{"formula": "Sc6IrO12", "sg": "R-3", "xc": "derived from Berry phases for the Born charges (r2SCAN)", "largest principal Born effective charge of Sc [e]": 4.78}